## Pt2GeSi (Pmc21), +0.75% shear strain between [100] and [001]
PBE results
density of states N(E) averaged over approximately EF ± 0.2 eV: 0.247 states/eV per atom
strain energy per atom: 0.134 meV atom⁻¹
stress in shear: 0.372 GPa

## LaNiSi (I4₁md, no. 109), (001) in-plane biaxial strain of -3%, no out-of-plane cell relaxation
PBEsol results
density of states N(E) averaged over approximately EF ± 0.2 eV: 0.714 states/eV per atom

## AgCuMg (Imma, no. 74)
LDA results
density of states N(E) averaged over approximately EF ± 0.2 eV: 0.391 states/eV per atom

## Ga₃P₄Sb (R3m, no. 160)
PBE+D3(BJ) results
density of states N(E) averaged over approximately EF ± 0.2 eV: 0.329 states/eV per atom

## V2PbGe (Pmmm)
WC results
density of states N(E) averaged over approximately EF ± 0.2 eV: 0.898 states/eV per atom
average Fermi velocity: 3.378 10⁵ m/s

## NbSe₂Te₂Tl (P6̄m2, no. 187)
vdW-DF-cx results
density of states N(E) averaged over approximately EF ± 0.2 eV: 1.108 states/eV per atom

## CoGeNiSi (Pmm2, no. 25), (100) in-plane biaxial strain of -3%, no out-of-plane cell relaxation
optB86b-vdW results
remark: doubtful: it relaxed to a cell whose proportions differ from the given one's by over 8%
density of states N(E) averaged over approximately EF ± 0.2 eV: 0.528 states/eV per atom
average Fermi velocity: 3.238 10⁵ m/s
strain energy per atom: 29.10 meV atom⁻¹
average in-plane stress (σxx + σyy)/2 (tensile > 0): -13.77 GPa

## Ni₂Pd₃PtSi₃ (Amm2, no. 38), uniaxial strain ε = +1% along [100]
LDA (VWN) results
density of states N(E) averaged over approximately EF ± 0.2 eV: 0.222 states/eV per atom

## ReS₄V (P6̄m2, no. 187), with the lattice vectors of MoReS₄
LDA results
density of states N(E) averaged over approximately EF ± 0.2 eV: 0.987 states/eV per atom
maximum local spin moment: 0.000 Bohr magnetons

## SrCaRu2O6 (I-42m)
SCAN results
density of states N(E) averaged over approximately EF ± 0.2 eV: 0.624 states/eV per atom
spin polarization near the Fermi level: -20.67 %
maximum local spin moment: 0.120 Bohr magnetons

## Cu₃Ni₂ (I4/mmm, no. 139), uniaxial strain ε = +2% along [110]
r2SCAN results
remark: doubtful
density of states N(E) averaged over approximately EF ± 0.2 eV: 0.718 states/eV per atom

## IrPdSi₂ (Pmn2₁, no. 31)
SCAN results
density of states N(E) averaged over approximately EF ± 0.2 eV: 0.167 states/eV per atom

## As₃InZn₄ (P4/mmm, no. 123)
PBEsol results
density of states N(E) averaged over approximately EF ± 0.2 eV: 0.173 states/eV per atom
G_VRH: 12.97 GPa
isotropic Young's modulus in the Voigt–Reuss–Hill (VRH) scheme: 35.37 GPa
stiffness matrix element C11: 89.96 GPa
stiffness matrix element C12: 15.02 GPa
stiffness matrix element C13: 26.50 GPa

## MoS₄Ta, sheet
PBEsol results
density of states N(E) averaged over approximately EF ± 0.2 eV: 0.435 states/eV per atom

## ordered Hf₀.₅Ti₂.₅CN (C2, no. 5)
r2SCAN results
density of states N(E) averaged over approximately EF ± 0.2 eV: 0.729 states/eV per atom

## ordered Cu₃Sn₀.₅Si₀.₅ (Pmm2, no. 25)
r2SCAN results
density of states N(E) averaged over approximately EF ± 0.2 eV: 0.232 states/eV per atom

## B₄Fe₃Ni (Pm, no. 6)
PBE results
density of states N(E) averaged over approximately EF ± 0.2 eV: 0.577 states/eV per atom
spin polarization near the Fermi level: -61.01 %
maximum local spin moment: 1.025 Bohr magnetons

## Al₂CGeMg (P3m1, no. 156)
WC results
density of states N(E) averaged over approximately EF ± 0.2 eV: 0.204 states/eV per atom

## IrPt (R3̄m, no. 166)
r2SCAN results
density of states N(E) averaged over approximately EF ± 0.2 eV: 1.258 states/eV per atom
average Fermi velocity: 5.004 10⁵ m/s

## hcp Rh
PBE results
remark: doubtful
density of states N(E) averaged over approximately EF ± 0.2 eV: 1.737 states/eV per atom

## Ni2InSb (Immm), at 8 GPa
RPBE results
density of states N(E) averaged over approximately EF ± 0.2 eV: 0.514 states/eV per atom
average Fermi velocity: 4.591 10⁵ m/s

## CGeSi (P3m1, no. 156)
PBEsol results
density of states N(E) averaged over approximately EF ± 0.2 eV: 0.230 states/eV per atom

## CoGe₄Ni₂Pd (Pm, no. 6), uniaxial ε_[100] = +1.5%, ε⊥ = 0
optB86b-vdW results
density of states N(E) averaged over approximately EF ± 0.2 eV: 0.317 states/eV per atom

## Co₂InZr₂ (P4/mbm, no. 127), uniaxial strain ε = -3% along [100]
PBEsol results
remark: doubtful: the k-mesh, or the interpolation on it, may be too coarse
density of states N(E) averaged over approximately EF ± 0.2 eV: 0.916 states/eV per atom

## C₂TaTi (R3̄m, no. 166), with the lattice vectors of ZrTaC₂
PBE results
density of states N(E) averaged over approximately EF ± 0.2 eV: 0.347 states/eV per atom
average Fermi velocity: 6.019 10⁵ m/s

## SnReS4 (P2/m), at 6 GPa
rSCAN results
remark: doubtful: the average over energy may be far from the value at the Fermi level itself, and can even change the other way
density of states N(E) averaged over approximately EF ± 0.2 eV: 0.567 states/eV per atom

## CHfSiW (R3m, no. 160), (0001) plane strained biaxially by -0.8%
PBEsol results
density of states N(E) averaged over approximately EF ± 0.2 eV: 0.488 states/eV per atom
average Fermi velocity: 3.940 10⁵ m/s
strain energy per atom: 1.456 meV atom⁻¹
average in-plane stress (σxx + σyy)/2 (tensile > 0): -1.797 GPa

## Ag₂MnSn (Fm3̄m, no. 225), with the lattice vectors of Ni₂MnSn
PBEsol results
density of states N(E) averaged over approximately EF ± 0.2 eV: 0.433 states/eV per atom
average Fermi velocity: 5.812 10⁵ m/s
spin polarization near the Fermi level: -38.74 %
maximum local spin moment: 3.249 Bohr magnetons

## In₂MoO₆Ti (P4/mmm, no. 123)
AM05 results
remark: doubtful
density of states N(E) averaged over approximately EF ± 0.2 eV: 0.461 states/eV per atom

## MoSn2S6 (C2/m)
r2SCAN+rVV10 results
density of states N(E) averaged over approximately EF ± 0.2 eV: 0.236 states/eV per atom
spin polarization near the Fermi level: 36.59 %
maximum local spin moment: 1.438 Bohr magnetons

## O₄TaTi (P4̄m2, no. 115)
PBE results
density of states N(E) averaged over approximately EF ± 0.2 eV: 0.717 states/eV per atom
spin polarization near the Fermi level: 83.90 %
maximum local spin moment: 0.617 Bohr magnetons

## SrCu2Sb2 (P4/nmm), +1% biaxial strain in the (001) plane
r2SCAN results
density of states N(E) averaged over approximately EF ± 0.2 eV: 0.306 states/eV per atom
strain energy per atom: 1.176 meV atom⁻¹
average in-plane stress (σxx + σyy)/2 (tensile > 0): 0.881 GPa